Simulation summary

Task: estimate the HSE06 ΔSCF on r²SCAN geometries result for the chlorine-sodium pair (Cl_{Te}–Na_{Cd}) in zinc-blende CdTe (charge 0, atom: Cl with 1 Na at 2.69 Å and 3 Cd at 2.86 to 2.88 Å, part of the defect) (remark: such values missed their lab check, which had only other elements).
Answer: Cl 2p core-level shift with respect to Cl_Te in the +1 charge state -0.08 eV